First-principles data

According to r²SCAN ΔSCF on r²SCAN+rVV10 geometries, an F atom (in F4S, which has no bond to the surface; bonded to S; accepting an H bond from N; one of 2 alike) of reacted SF6 (split into F4S (with no bond to the surface) and 2 × F (on Ti)) on TiN(111) with a full NH adlayer extending the nitrogen sublattice (surface coverage 1.08 nm⁻²) (remark: not checked against measurements; an idealized termination; other products may be lower; a charge-transfer final state, so the main line may lie higher) has a core-level F 1s binding-energy shift (relative to F bonded to S in gaseous SF6, after adding the adsorbate-free surface's work function) of -7.03 eV and a final-state (screening) part of the F 1s shift (relative to F bonded to S in gaseous SF6, after adding the adsorbate-free surface's work function) of -3.13 eV.
At the HSE06 ΔSCF on r²SCAN geometries level, F on O's site next to N on O's site in cubic Sc2O3 (Ia-3) (charge 0, atom: F with 4 Sc at 2.15 to 2.33 Å and 4 O at 2.71 to 2.76 Å, part of the defect) (remark: such values missed their lab check, which had only other elements) shows a core-level F 1s binding-energy shift (relative to F on O's site at charge +1) of -0.43 eV.
At the PBEsol ΔSCF on r²SCAN+rVV10 geometries level, an F atom (bonded to C, and to Mo of the surface; one of 3 alike) of intact adsorbed hexafluorobutadiene on Mo(110) with half a monolayer of O adsorbed at three-fold hollows in a (2×1) pattern (surface coverage 0.89 nm⁻²) (remark: not checked against measurements; a bond of the surface opens) shows a core-level F 1s binding-energy shift (relative to F bonded to C in gaseous C4F6, F-C 1.31 Å, after adding the adsorbate-free surface's work function) of -3.67 eV.
According to RPBE ΔSCF on r²SCAN+rVV10 geometries, an F atom (bonded to Ta; F-Ta 1.88 Å) of intact adsorbed TaF5 on pristine RuAl (110) facet (surface coverage 1.00 nm⁻²) (remark: not checked against measurements; a charge-transfer final state, so the main line may lie higher) has a core-level F 1s binding-energy shift (relative to F bonded to Ta in gaseous TaF5, a mean over 5 such atoms, after adding the adsorbate-free surface's work function) of -4.26 eV.
At the PBEsol ΔSCF on r²SCAN+rVV10 geometries level, an F atom (in C5HF6O2; bonded to C; one of 6 alike) of reacted hexafluoroacetylacetone (enol) (split into C5HF6O2 (on Hf) and H (on O)) on hydroxylated m-HfO2(-111) slab with 2.3 singly coordinated and 2.3 bridge-bonded OH groups per nm² of surface (surface coverage 0.76 nm⁻²) (remark: not checked against measurements; other products may be lower) shows a core-level F 1s binding-energy shift (relative to F bonded to C in gaseous Hhfac, a mean over 6 such atoms) of -1.03 eV.
According to HSE06 ΔSCF on r²SCAN+rVV10 geometries, an F atom (bonded to 2 Ti of the surface) of reacted F2 (split into 2 × F (on Ti)) on chlorinated rutile TiO2(110), with 2.6 terminal Cl and 2.6 bridging Cl per nm² (surface coverage 0.87 nm⁻²) (remark: not checked against measurements; other products may be lower) has a core-level F 1s binding-energy shift (relative to F bonded to F in gaseous F2) of -5.55 eV.
At the r²SCAN ΔSCF on r²SCAN+rVV10 geometries level, an F atom (bonded to In of the surface) of reacted SF6 (split into F3S (with no bond to the surface), F (on In), F (on As) and F (on Ga)) on pristine In0.5Ga0.5As (110) facet (surface coverage 0.69 nm⁻²) (remark: not checked against measurements; the alloy is an ordered stand-in; other products may be lower) shows a core-level F 1s binding-energy shift (relative to F bonded to S in gaseous SF6) of -5.68 eV, an initial-state part of the F 1s shift (relative to F bonded to S in gaseous SF6) of -2.44 eV and a final-state (screening) part of the F 1s shift (relative to F bonded to S in gaseous SF6) of -3.24 eV.
At the PBEsol ΔSCF on r²SCAN+rVV10 geometries level, an F atom (bonded to W, and to Ta of the surface; F-W 2.10 Å, F-surface Ta 2.13 Å; one of 4 alike) of intact adsorbed WF6 on bare cubic TaN(100), distorted (coverage 0.65 per nm²) (remark: not checked against measurements; the thin slab distorts; the surface is metastable, as it has a lower form; a lower magnetic state wasn't used; the slab is probably too thin, so it may be 0.4 eV off; a bond of the surface opens) shows a core-level F 1s binding-energy shift (relative to F bonded to W in gaseous WF6, after adding the adsorbate-free surface's work function) of -4.53 eV.
According to PBEsol ΔSCF on r²SCAN geometries, the Ti_Si–F_i pair in 4H-silicon carbide (P63mc, #186) (4H polytype, charge -1, on the Si site with 4 C at 1.89 to 1.90 Å, atom: F with 2 Si at 1.88 Å, 1 Ti at 1.92 Å and 6 C at 2.26 to 2.34 Å, part of the defect) (remark: such values missed their lab check, which had only other elements) has a core-level F 1s binding-energy shift (relative to F on C's site at charge +1) of -2.57 eV.
According to r²SCAN ΔSCF on r²SCAN+rVV10 geometries, an F atom (in C4F6; bonded to C; F-C 1.39 Å; one of 3 alike) of reacted hexafluorobutadiene (inserted into a surface Ge-Si bond) on Si0.5Ge0.5(100) with Si–OH and Ge–H on every dimer, alternating sides along the dimer row (surface coverage 0.82 nm⁻²) (remark: not checked against measurements; one random arrangement of the alloy; other products may be lower) has a core-level F 1s binding-energy shift (relative to F bonded to C in gaseous C4F6, a mean over 6 such atoms) of -3.16 eV, an initial-state part of the F 1s shift (relative to F bonded to C in gaseous C4F6, a mean over 6 such atoms) of -0.99 eV and a final-state (screening) part of the F 1s shift (relative to F bonded to C in gaseous C4F6, a mean over 6 such atoms) of -2.17 eV.
According to r²SCAN ΔSCF on r²SCAN+rVV10 geometries, an F atom (bonded to Cl; accepting an H bond from O) of intact adsorbed ClF3 on hydroxylated (-111) face of monoclinic-phase ZrO2 bearing 4.5 bridging OH groups per square nanometer (surface coverage 0.75 nm⁻²) (remark: not checked against measurements; at best metastable, as a reacted form is lower; less sure, as electrons probably drifted into a level that the hole pulls down) has a core-level F 1s binding-energy shift (relative to F bonded to Cl in gaseous ClF3, 1.71 Å from its heavy neighbour) of -2.47 eV and a final-state (screening) part of the F 1s shift (relative to F bonded to Cl in gaseous ClF3, 1.71 Å from its heavy neighbour) of -2.36 eV.
According to HSE06 ΔSCF on r²SCAN+rVV10 geometries, an F atom (bonded to Mo; F-Mo 1.85 Å) of intact adsorbed MoF6 on clean wz-ZnO(10-10) surface (surface coverage 0.75 nm⁻²) (remark: not checked against measurements; at best metastable, as a reacted form is lower; a bond of the surface opens; less sure, as electrons probably drifted into a level that the hole pulls down) has a core-level F 1s binding-energy shift (relative to F bonded to Mo in gaseous MoF6) of -3.44 eV.
At the PBEsol ΔSCF on r²SCAN geometries level, Al on Hf's site next to F on O's site in HfZrO4 (Pc) (polar orthorhombic phase, Hf and Zr in alternate (001) planes, charge -2, on the O site with 2 Hf at 2.04 to 2.13 Å and 1 Zr at 2.17 Å, atom: F with 1 Al at 1.92 Å, 1 Hf at 2.37 Å and 1 Zr at 2.63 Å, part of the defect) (remark: such values missed their lab check, which had only other elements) shows a core-level F 1s binding-energy shift (relative to F on O's site at charge +1) of -1.13 eV.
At the RPBE ΔSCF on r²SCAN+rVV10 geometries level, an F atom (bonded to Ti, and to Ir of the surface; F-Ti 1.93 Å, F-surface Ir 2.14 Å) of intact adsorbed TiF4 on Ir(111), with a quarter layer of O in fcc hollows (2×2) (coverage 0.98 per nm²) (remark: not checked against measurements; partly dissociated, with a bond stretched by over 18%; a bond of the surface opens) shows a core-level F 1s binding-energy shift (relative to F bonded to Ti in gaseous TiF4, after adding the adsorbate-free surface's work function) of -3.56 eV.
At the RPBE ΔSCF on r²SCAN+rVV10 geometries level, an F atom (bonded to C; F-C 1.38 Å; one of 4 alike) of intact adsorbed hexafluorobutadiene on bare Al(111) (coverage 0.91 per nm²) (remark: not checked against measurements; at best metastable, as a reacted form is lower) shows a core-level F 1s binding-energy shift (relative to F bonded to C in gaseous C4F6, F-C 1.31 Å, after adding the adsorbate-free surface's work function) of -4.80 eV.
At the r²SCAN ΔSCF on r²SCAN+rVV10 geometries level, an F atom (bonded to Al of the surface) of reacted CF2 (split into CF (on Al and O) and F (on Al)) on F/a-Al2O3 at 7.2 F atoms nm⁻² (surface coverage 0.90 nm⁻²) (remark: not checked against measurements; one small patch, and a learned potential made the glass; the surface is metastable, as it has a lower form; other products may be lower) shows a core-level F 1s binding-energy shift (relative to F bonded to C in gaseous CF2) of -3.93 eV, an initial-state part of the F 1s shift (relative to F bonded to C in gaseous CF2) of -2.83 eV and a final-state (screening) part of the F 1s shift (relative to F bonded to C in gaseous CF2) of -1.10 eV.